* MnP2O6 (C2/c), at 300 K: r²SCAN+U upper cut-off frequency enclosing 50% of the integrated spectral thermal conductivity κ(ω) 95 cm-1, upper cut-off frequency enclosing 90% of the integrated spectral thermal conductivity κ(ω) 480 cm-1
* VCr2AlO6 (#146), at 600 K: r²SCAN+U lattice contribution to the thermal conductivity 11 W m⁻¹ K⁻¹, isotopically pure κph 11 W m⁻¹ K⁻¹, lattice thermal conductivity including grain-boundary scattering (100 nm grains) 7.8 W m⁻¹ K⁻¹, lattice heat diffusivity 2.8 mm²/s, isochoric volumetric heat capacity 3.94 MJ/(m³ K), heat-capacity-weighted relative anharmonic linewidth (% of phonon frequency) 1.8
* MoInO4 (#65), at 300 K: r²SCAN+U median mean free path of heat-carrying phonons 20 nm, median vg of heat-carrying phonons 3.7 km/s, median lifetime of the phonons responsible for heat conduction 5.1 ps
* Pt2Se3 (#166): r²SCAN+rVV10 phonon free energy Fph(50 K) 29 meV atom⁻¹, phonon free energy Fph(100 K) 25 meV atom⁻¹, phonon free energy Fph(200 K) 5 meV atom⁻¹, phonon free energy Fph(298 K) -26 meV atom⁻¹, phonon free energy Fph(600 K) -164 meV atom⁻¹, phonon free energy Fph(1000 K) -406 meV atom⁻¹
* WZnMg2N4 (#121), at 300 K: DFT (r2SCAN) lattice contribution to the thermal conductivity parallel to a 42 W m⁻¹ K⁻¹, phonon thermal conductivity along b 42 W m⁻¹ K⁻¹, phonon thermal conductivity parallel to c 33 W m⁻¹ K⁻¹
* Nb2Sn2O7 (#12), electrons: r²SCAN + spin-orbit coupling Seebeck coefficient at 900 K and a carrier concentration of 1e+18 cm⁻³ -800 μV K⁻¹, Seebeck coefficient at 900 K and a carrier concentration of 1e+19 cm⁻³ -602 μV K⁻¹, Seebeck coefficient at 900 K and a carrier concentration of 1e+20 cm⁻³ -404 μV K⁻¹, Seebeck coefficient at 900 K and a carrier concentration of 1e+21 cm⁻³ -213 μV K⁻¹
* CaFe2Si4O12 (C2), at 600 K: r²SCAN+U lattice contribution to the thermal conductivity 3.2 W m⁻¹ K⁻¹, isotopically pure κph 3.2 W m⁻¹ K⁻¹, lattice thermal conductivity including grain-boundary scattering (100 nm grains) 2.7 W m⁻¹ K⁻¹, lattice heat diffusivity 0.99 mm²/s, isochoric volumetric heat capacity 3.18 MJ/(m³ K), heat-capacity-weighted relative anharmonic linewidth (% of phonon frequency) 3.1
* Sc2Ba2O5 (#123), holes: r²SCAN + spin-orbit coupling Seebeck coefficient at 600 K and a carrier concentration of 1e+18 cm⁻³ 704 μV K⁻¹, Seebeck coefficient at 600 K and a carrier concentration of 1e+19 cm⁻³ 506 μV K⁻¹, Seebeck coefficient at 600 K and a carrier concentration of 1e+20 cm⁻³ 312 μV K⁻¹, Seebeck coefficient at 600 K and a carrier concentration of 1e+21 cm⁻³ 144 μV K⁻¹
* MoWSeS3 (#156): HSE06 + spin-orbit coupling undoped Seebeck coefficient at 600 K -206 μV K⁻¹, undoped Seebeck coefficient at 900 K -131 μV K⁻¹
* Sc2Se2S (#12), at 600 K: DFT (r2SCAN) upper cut-off frequency enclosing 50% of the integrated spectral thermal conductivity κ(ω) 56 cm-1, upper cut-off frequency enclosing 90% of the integrated spectral thermal conductivity κ(ω) 146 cm-1
* Mo2TeSe3 (#156), at 600 K: r²SCAN+rVV10 lattice contribution to the thermal conductivity 13 W m⁻¹ K⁻¹, isotopically pure κph 13 W m⁻¹ K⁻¹, lattice thermal conductivity including grain-boundary scattering (100 nm grains) 7.7 W m⁻¹ K⁻¹, lattice heat diffusivity 6.9 mm²/s, isochoric volumetric heat capacity 1.86 MJ/(m³ K), heat-capacity-weighted relative anharmonic linewidth (% of phonon frequency) 0.75
* Mo2Cs3Cl9 (#194): r²SCAN+U+rVV10 phonon cutoff frequency 341 cm-1, phonon band centre 148 cm-1, ΘD from the first moment of the phonon DOS 284 K, width of the widest forbidden frequency range between phonon bands 35 cm-1, ZPE 27.5 meV atom⁻¹, specific heat at constant volume at 298 K 0.363 J g⁻¹ K⁻¹
* HgCuAgGeSe4 (#82): r²SCAN + spin-orbit coupling (remark: The undoped crystal's own electrons and holes change the coefficient by 10 μV/K or more up to 10¹⁹ per cm³ at 300 K, up to 10²⁰ at 600 K and up to 10²⁰ at 900 K, and the second set's often at heavier doping and lower temperature too. Those values, of which some even have their sign reversed, hang on the gap, and on giving electrons and holes the same relaxation time. r2SCAN can close a real gap) undoped a-axis Seebeck coefficient at room temperature -65 μV K⁻¹, undoped a-axis Seebeck coefficient at 600 K -60 μV K⁻¹, undoped a-axis Seebeck coefficient at 900 K -79 μV K⁻¹, c-axis Seebeck coefficient αc (undoped, T = 300 K) -63 μV K⁻¹, c-axis Seebeck coefficient αc (undoped, T = 600 K) -51 μV K⁻¹, c-axis Seebeck coefficient αc (undoped, T = 900 K) -55 μV K⁻¹
* C2H5KN3O4PS (P-1), electrons: HSE06 + spin-orbit coupling Seebeck coefficient at 600 K and a carrier concentration of 1e+18 cm⁻³ -727 μV K⁻¹, Seebeck coefficient at 600 K and a carrier concentration of 1e+19 cm⁻³ -529 μV K⁻¹, Seebeck coefficient at 600 K and a carrier concentration of 1e+20 cm⁻³ -330 μV K⁻¹, Seebeck coefficient at 600 K and a carrier concentration of 1e+21 cm⁻³ -125 μV K⁻¹
* Ga3CuAs2Se2 (#115): DFT (r2SCAN) (remark: without LO-TO splitting) maximum zone-center phonon frequency (no LO-TO splitting) 277 cm-1
* Ru3W (#187): DFT (r2SCAN) mean on-site force constant Φii of W 226 N/m, mean on-site force constant Φii of Ru 200 N/m